DFT results

trigonal In3GaN4 (P3m1) was studied in DFT-LDA, where its average volume per atom equals 14.3 Å3/atom.
Within HSE12s, Sc2Ni6B (Fm-3m) is found to have a computed bandgap of 0.00 eV.
C4H4O2 (P21) (+3% biaxial strain in the (001) plane, other dimensions held) was studied in GW (G0W0@PBEsol), where its computed minimum direct band gap equals 7.033 eV.
Within PET-OMAD-S (machine-learned potential), cubic La2AgGa (Fm-3m) is found to have a ΔH_f of -0.49 eV per atom.
Ge6NbTe8 (R-3) was studied in rev-vdW-DF2, where its density of states within about 0.4 eV of the Fermi energy equals 0.489 states/eV per atom.
Within HSE06 hybrid DFT, tetragonal CaCoNiGe2 (I-4m2) (remark: doubtful: it includes the strain energy of another functional's geometry) is found to have a ΔH_f of -0.45 eV per atom.
Within r2SCAN+SOC, Au4AlGa (Pmc21) is found to have a density of states within about 0.4 eV of the Fermi energy of 0.218 states/eV per atom.
Within HSE12, In8Al2P8BiSb (Pm) is found to have a computed bandgap of 0.81 eV.
Within r2SCAN+D3(BJ), monoclinic TaPt2Se3Te3 (Cm) (at 2 GPa) is found to have an average volume per atom of 23.5 Å3/atom.
Within GGA-PBEsol, orthorhombic HfMo2VO8 (C222) (remark: not the ground state; doubtful: the cell isn't fully relaxed) is found to have a magnetic moment of 0.19 μ_B/atom.
orthorhombic VPdAu (Pmmm) (+2% uniaxial strain along [001]) was studied in DFT-LDA, where its computed bandgap equals 0.00 eV.
trigonal Ga3PBiSb (P3m1) was studied in GGA-PBEsol, where its average volume per atom equals 26.6 Å3/atom.
tetragonal CaMgGe2P4 (I-4) was studied in GGA-PBEsol (remark: doubtful: it relaxed to a cell whose proportions differ from the given one's by over 8%), where its hole conductivity effective mass (directional harmonic mean) equals 0.327 m₀.
Within HLE17, RbSnTe2 (I4/mcm) is found to have a density of states within about 0.2 eV of the Fermi energy of 0.396 states/eV per atom.
orthorhombic Pb4Ge3Sn (Cmm2) (+2% biaxial strain in the (100) plane) was studied in r2SCAN meta-GGA, where its density of states within about 0.2 eV of the Fermi energy equals 0.288 states/eV per atom and its mean biaxial stress (tension positive) equals 0.944 GPa.
Within r2SCAN meta-GGA, monoclinic Hf5Ir (C2/m) is found to have a density of states within about 0.2 eV of the Fermi energy of 0.992 states/eV per atom, a VRH shear modulus G of 59.29 GPa, a VRH Young's modulus of 152.5 GPa, a Poisson's ratio (Hill) of 0.286, a v_L (polycrystal) of 3.681 km s⁻¹ and a transverse acoustic velocity v_T in polycrystalline form of 2.014 km s⁻¹.
Sr6ZnIn (Cmmm) was studied in GGA-PBEsol, where its density of states within about 0.2 eV of the Fermi energy equals 0.850 states/eV per atom.
Within HSE06 hybrid DFT, monoclinic CsVAs2O7 (C2) (+1.5% biaxial strain in the (010) plane) is found to have a magnetic moment of 0.18 μ_B/atom.
monoclinic CdHg3Mg4S2Se6 (Cm) was studied in r2SCAN-L, where its computed bandgap equals 0.60 eV.
Within PET-OMat-S (machine-learned potential), orthorhombic MnCo2B4 (Immm) is found to have a K_0 of 278 GPa.
monoclinic BiAs7S12 (Pm) (-0.8% biaxial strain in the (010) plane) was studied in r2SCAN+D3(BJ), where its maximum distance from As to its first-shell neighbors equals 2.680 Å and its relative change in the (010) interplanar spacing equals 0.280 %.
trigonal YSc4InN6 (P3m1) was studied in optB88-vdW (remark: doubtful: it includes the strain energy of another functional's geometry), where its ΔH_f equals -1.98 eV per atom.
tetragonal BaSrMnZn2As2O2 (I4mm) was studied in r2SCAN meta-GGA, where its average volume per atom equals 18.6 Å3/atom.
tetragonal Cu2PdAuSn2 (P4/nmm) was studied in GGA-PBEsol, where its average volume per atom equals 17.0 Å3/atom.
Within MACE-MPA-0 (machine-learned potential), tetragonal TiCu2Zn (P4/mmm) (remark: doubtful: it relaxed to a cell whose proportions differ from the given one's by over 8%; without LO-TO splitting) is found to have a highest optical phonon frequency at Γ of 226 1/cm.
tetragonal Sc2Ti2CdSb (I4mm) was studied in BLYP, where its magnetic moment equals 0.21 μ_B/atom.
trigonal ZnSiS (P3m1) (on the lattice of HgSiS) was studied in rev-vdW-DF2, where its elastic stiffness constant C11 equals 51.39 GPa, its elastic stiffness constant C12 equals 3.87 GPa, its elastic stiffness constant C13 equals 0.00 GPa, its elastic stiffness constant C33 equals 6.21 GPa and its elastic stiffness constant C44 equals -1.62 GPa.
Within Stillinger-Weber (force field), trigonal HgZn2S2Se (P3m1) is found to have an average volume per atom of 22.3 Å3/atom.
Within rVV10, B2 ScSb is found to have a computed bandgap of 0.00 eV.
hexagonal SrInAs (P-6m2) was studied in TM, where its density of states within about 0.2 eV of the Fermi energy equals 0.397 states/eV per atom and its average Fermi velocity equals 5.674 10⁵ m/s.
Within GGA-PBEsol, tetragonal Pb3Ti2O5F4 (I4/mmm) (at 16 GPa) is found to have a hole conductivity effective mass (directional harmonic mean) of 0.754 m₀.
trigonal SiSn (P-3m1) (+1% uniaxial strain along [11-20]) was studied in evGW@r2SCAN (remark: doubtful), where its computed bandgap equals 0.73 eV.